| Formula | Space group | Method | Remark | E_form [eV per atom] |
|---|---|---|---|---|
| half-Heusler NiZrGe | F-43m | r2SCAN-L | doubtful: it includes the strain energy of another functional's geometry | -0.79 |
| monoclinic CuYBaSe3 | P21/m | hybrid DFT (HSE06) | - | -1.82 |
| orthorhombic Ga2NiY | Cmcm | DFT (r2SCAN) | - | -0.70 |
| orthorhombic Fe2SrOS2 | Pmmn | LAK | not the ground state; doubtful: it includes the strain energy of another functional's geometry | -1.56 |